HSE06 gives SnBi2SrO6 (#146) (under biaxial strain of -2.4% in the (10-10) plane) (remark: doubtful: the cells may differ in a second way, such as a distortion that only some of them made, so their differences needn't come from the stated change) a computed band gap Eg of 4.2 eV.